DFT results

r2SCAN run on AsCs2F5 in Cm finished: density = 4.41 g/cm3, decomposition energy (negative if stable) = 15 meV atom⁻¹, cohesive energy of the solid = 3.75 eV atom⁻¹
r2SCAN+D4 run on Cl8O5Sb6 in P1 finished: density = 3.99 g/cm3, decomposition energy (negative if stable) = 46 meV atom⁻¹
r2SCAN run on CoGeMg in P4/nmm finished: density = 5.69 g/cm3, decomposition energy (negative if stable) = -1 meV atom⁻¹, cohesive energy of the solid = 3.65 eV atom⁻¹, electronic density of states at the Fermi level N(E_F) = 0.43 per eV per atom
PBE run on Hf5V2O13 in C2/m finished: density = 7.29 g/cm3, decomposition energy (negative if stable) = 105 meV atom⁻¹, cohesive energy of the solid = 7.23 eV atom⁻¹
r2SCAN run on lanthanum oxide (La2O3) in R-3m finished: density = 5.56 g/cm3, cohesive energy of the solid = 6.73 eV atom⁻¹; vs expt.: La2O3 (P-3m1): density = 6.51 g/cm³ (theoretical full density), cohesive energy = 7.04 eV per atom
r2SCAN+U run on Bi2O5V in I4mm finished: density = 8.06 g/cm3
r2SCAN run on CGe3Ti2Zr3 in P6_3/mcm finished: density = 6.77 g/cm3, decomposition energy (negative if stable) = -10 meV atom⁻¹, cohesive energy of the solid = 6.02 eV atom⁻¹, electronic density of states at the Fermi level N(E_F) = 0.61 per eV per atom
PBE run on Ta5Os2Ir4Ge5 in I-4 finished: density = 14.33 g/cm3, decomposition energy (negative if stable) = 104 meV atom⁻¹, cohesive energy of the solid = 6.98 eV atom⁻¹, electronic density of states at the Fermi level N(E_F) = 0.50 per eV per atom
r2SCAN run on Cr2Ge2V in Pbcm finished: density = 6.65 g/cm3, cohesive energy of the solid = 3.90 eV atom⁻¹, electronic density of states at the Fermi level N(E_F) = 0.29 per eV per atom
r2SCAN+U run on Cs3NiO6 in P-1 finished: density = 3.87 g/cm3, decomposition energy (negative if stable) = 16 meV atom⁻¹
r2SCAN run on Rh2ScSn2 in Pmmn finished: density = 8.48 g/cm3, cohesive energy of the solid = 5.06 eV atom⁻¹, electronic density of states at the Fermi level N(E_F) = 0.297 per eV per atom
r2SCAN+rVV10 run on KBrF2 in P4/mmm finished: density = 3.17 g/cm3, decomposition energy (negative if stable) = 47 meV atom⁻¹, cohesive energy of the solid = 2.88 eV atom⁻¹
r2SCAN run on KP2 in R-3m finished: density = 2.01 g/cm3, decomposition energy (negative if stable) = 114 meV atom⁻¹, cohesive energy of the solid = 2.95 eV atom⁻¹, electronic density of states at the Fermi level N(E_F) = 0.53 per eV per atom
r2SCAN run on Heusler Cu2HfAl in Fm-3m finished: density = 9.45 g/cm3, decomposition energy (negative if stable) = 14 meV atom⁻¹, cohesive energy of the solid = 4.79 eV atom⁻¹, electronic density of states at the Fermi level N(E_F) = 0.28 per eV per atom
PBE run on CsRhP in P4/nmm finished: density = 4.56 g/cm3, cohesive energy of the solid = 3.95 eV atom⁻¹, electronic density of states at the Fermi level N(E_F) = 0.66 per eV per atom
r2SCAN run on O8ScTaZr2 in I-42m finished: density = 6.67 g/cm3, decomposition energy (negative if stable) = 49 meV atom⁻¹, cohesive energy of the solid = 7.40 eV atom⁻¹
r2SCAN+D3 run on S3O4Cl4 in P1 finished: density = 1.94 g/cm3
r2SCAN run on NiCoSe2 in P-4m2 finished: density = 5.67 g/cm3, decomposition energy (negative if stable) = 87 meV atom⁻¹, cohesive energy of the solid = 3.85 eV atom⁻¹, electronic density of states at the Fermi level N(E_F) = 0.46 per eV per atom
r2SCAN+D4 run on Br2CNP in Pnma finished: density = 2.88 g/cm3, decomposition energy (negative if stable) = 429 meV atom⁻¹
r2SCAN+rVV10 run on Cu2S in Fm-3m finished: density = 6.34 g/cm3, decomposition energy (negative if stable) = 95 meV atom⁻¹, cohesive energy of the solid = 3.91 eV atom⁻¹; vs expt.: density = 5.6 g/cm³ (β, cubic CaF2 type); Cu2S (phase not stated): cohesive energy = 3.55 eV per atom (heats of formation)
r2SCAN run on BaEuO6Sn2 in Cmmm finished: density = 7.48 g/cm3, decomposition energy (negative if stable) = 51 meV atom⁻¹, cohesive energy of the solid = 5.21 eV atom⁻¹, electronic density of states at the Fermi level N(E_F) = 0.35 per eV per atom
r2SCAN run on ordered SrZr0.5Ti0.5O3 in P2_1/c finished: density = 5.28 g/cm3, decomposition energy (negative if stable) = 13 meV atom⁻¹, cohesive energy of the solid = 6.61 eV atom⁻¹
r2SCAN run on Li6Mn4Sb5 in I-4 finished: density = 4.24 g/cm3, decomposition energy (negative if stable) = 45 meV atom⁻¹, cohesive energy of the solid = 2.83 eV atom⁻¹, electronic density of states at the Fermi level N(E_F) = 0.14 per eV per atom
r2SCAN run on MnN5Nb4 in Pmm2 finished: density = 7.77 g/cm3, decomposition energy (negative if stable) = 40 meV atom⁻¹, cohesive energy of the solid = 6.44 eV atom⁻¹, electronic density of states at the Fermi level N(E_F) = 0.17 per eV per atom
r2SCAN run on GeLiZn in P-6m2 finished: density = 4.99 g/cm3, decomposition energy (negative if stable) = -8 meV atom⁻¹, cohesive energy of the solid = 2.58 eV atom⁻¹, electronic density of states at the Fermi level N(E_F) = 0.15 per eV per atom
r2SCAN run on CaMg2As2 in P-3m1 finished: density = 3.40 g/cm3, decomposition energy (negative if stable) = -107 meV atom⁻¹, cohesive energy of the solid = 3.39 eV atom⁻¹; vs expt.: density = 3.4 g/cm³ (Al2CaSi2 type, X-ray density)
r2SCAN run on Li6N2OSr in P-3m1 finished: density = 2.83 g/cm3, cohesive energy of the solid = 3.27 eV atom⁻¹
r2SCAN+rVV10 run on Be2CsNaO3 in P-1 finished: density = 3.52 g/cm3, cohesive energy of the solid = 4.90 eV atom⁻¹
r2SCAN+rVV10 run on GaHg2Te4Tl in I-42m finished: density = 7.66 g/cm3, decomposition energy (negative if stable) = 93 meV atom⁻¹, cohesive energy of the solid = 2.32 eV atom⁻¹, electronic density of states at the Fermi level N(E_F) = 0.07 per eV per atom
r2SCAN run on K2S2O7 in P1 finished: density = 2.37 g/cm3, decomposition energy (negative if stable) = 18 meV atom⁻¹; vs expt.: K2S2O7 (monoclinic, C2/c): density = 2.512 g/cm³
PBE run on strontium arsenate (Sr3(AsO4)2) in R-3m finished: density = 3.87 g/cm3, decomposition energy (negative if stable) = 399 meV atom⁻¹, cohesive energy of the solid = 4.62 eV atom⁻¹
vdW-DF3-opt2 run on cesium strontium iodide (CsSrI3) in Cmcm finished: density = 4.36 g/cm3, decomposition energy (negative if stable) = 2 meV atom⁻¹; vs expt.: CsSrI3 (Cmcm): density = 4.25 g/cm³ (single crystal, Eu-doped)